Simulation summary

- RbKMgH4 (I4mm), (100) surface, 4.1 Å film: r2SCAN conduction band minimum below the vacuum level 0.38 eV
- InAl3As3Sb (P3m1), (11-20) surface, 8.3 Å film: N12-SX conduction band minimum below the vacuum level 3.37 eV